{"formula": "NH3 adsorbed on Al/Co-terminated CoAl(110)", "xc": "detailed balance with unit sticking on optB88-vdW//rev-vdW-DF2", "remark": "the same calculation in rev-vdW-DF2 missed its lab check on binding energies", "log10 of the desorption rate constant in s⁻¹ at 200 °C": 6.8, "log10 of the desorption rate constant in s⁻¹ at 300 °C": 8.3, "log10 of the desorption rate constant in s⁻¹ at 400 °C": 9.3}